DFT results

- monoclinic PtPdS4 [P21/c, #14], point defect V(S)^× (next to 2 Pd and 1 S), 24-atom cell, from the pure elements: DFT-HSE06 (remark: doubtful: it includes the strain energy of another functional's geometry) ΔEf 2.21 eV
- orthorhombic WMo4Ge10 (001) [Fmmm, #69], 11.7 Å film: DFT-r2SCAN surface energy per unit area 1.82 J/m2
- Ni [Fm-3m], As substituting for Ni, 1 in 27: DFT-r2SCAN (remark: doubtful: it includes the strain energy of another functional's geometry) substitution energy E_sub -0.39 eV
- tetragonal TiIr2Cu [P4/mmm, #123], point defect Zn(Cu), 1 in 8: DFT-PBEsol electronic density of states near the Fermi level (within about 0.4 eV) 0.678 states/eV per atom
- orthorhombic MgCu2SiS2Se2 (110) [Fmm2, #42], 13.8 Å film: DFT (LDA) (remark: doubtful: it includes the strain energy of another functional's geometry) surface energy per unit area 0.92 J/m2
- hexagonal Zr2PtPdGa2 [P-6m2, #187], point defect Pt(Zr)^×, 36-atom cell, from the pure elements: DFT-r2SCAN (remark: doubtful) ΔEf 1.01 eV
- HfTiNi2 [P21/m], (010) surface, 5.9 Å film: DFT (LDA) (remark: doubtful: it includes the strain energy of another functional's geometry) surface energy per unit area 2.43 J/m2
- trigonal TaPtS2Se2 [P3m1, #156], point defect V(Se)^× (next to 3 Pt), 24-atom cell: r2SCAN+rVV10 mean radial shift ⟨Δr⟩ of the defect's first neighbours (negative if inward) -0.036 angstrom, maximum host-atom displacement 0.135 angstrom
- bct Sn [I4/mmm, #139]: DFT-PBEsol electronic density of states near the Fermi level (within about 0.2 eV) 0.526 states/eV per atom, average Fermi velocity 15.33 10⁵ m/s
- tetragonal BaZn3Ga (100) [I4mm, #107], 6.7 Å film: DFT-PBEsol (remark: doubtful) electronic density of states near the Fermi level (within about 0.2 eV) 0.637 states/eV per atom
- monoclinic Sr4Li4CuAg3O8 [Pm, #6]: DD-r2SCANH calculated bandgap energy 3.74 eV
- tetragonal Ga2Se2Te [I41md, #109], point defect Ni(Ga), 1 in 16: DFT-HSE06 M_tot per cell 1 μ_B, max. atomic spin moment ms 1.379 μ_B
- tetragonal Ca2MgAu [P4/mmm, #123]: DFT-HSE06 average Fermi velocity 6.211 10⁵ m/s
- HfTiMoNi [P4mm], (110) surface, 11.2 Å film: DFT-r2SCAN electronic density of states near the Fermi level (within about 0.2 eV) 1.062 states/eV per atom
- CsRbAuP [Ama2]: DFT-r2SCAN hole effective mass mh* harmonically averaged over directions 1.397 m₀, G_VRH 6.63 GPa, modulus of elasticity (Hill average) 17.93 GPa, polycrystalline Poisson's ratio ν (Hill average) 0.352, longitudinal sound speed in the polycrystalline material 2.290 km/s, vt (polycrystal) 1.095 km/s
- triclinic Cr3Se4 [P-1, #2], point defect V(Se)^× (4-fold site), 28-atom cell, Cr-rich: MS0 (remark: doubtful: it includes the strain energy of another functional's geometry) ΔEf 1.04 eV
- rhombohedral MnNiSTe [R3m, #160], point defect Ni(S)^×, 28-atom cell, from the pure elements: r2SCAN+rVV10 ΔEf 3.28 eV
- tetragonal Heusler Rh2CoSb, point defect Cu(Co), 1 in 8: DFT-PBEsol electronic density of states near the Fermi level (within about 0.4 eV) 0.804 states/eV per atom, spin polarization near EF -38.53 %, M_tot per cell 13.83 μ_B, max. atomic spin moment ms 1.621 μ_B
- InGaPSb [P3m1], (11-20) surface, 4.2 Å film: DFT-r2SCAN calculated lowest direct bandgap 1.677 eV
- hexagonal Sc2Fe3Al [P63/mmc, #194]: PBEsol+SOC calculated bandgap energy 0.00 eV
- tetragonal FePt2 (001) [I41/amd, #141], 11.5 Å film: DFT-r2SCAN electronic density of states near the Fermi level (within about 0.2 eV) 0.735 states/eV per atom, max. atomic spin moment ms 3.603 μ_B
- monoclinic In5P2Sb3 [Cm, #8], point defect Pb(In) (site 3 of 5), 1 in 15: DFT-PBEsol substitution energy E_sub 0.96 eV
- orthorhombic Ge3Si6C [Imm2, #44], point defect Si(Ge)^× (site 1 of 3), 50-atom cell: BEEF-vdW electronic density of states near the Fermi level (within about 0.4 eV) 0.060 states/eV per atom
- rhombohedral Y2CI2 [R-3m, #166], point defect V(Y)^×, 35-atom cell: DFT (LDA) (remark: doubtful: the moment doesn't fit the electron count, so bands are partly filled on this k-mesh) M_tot per cell 2 μ_B, max. atomic spin moment ms 0.513 μ_B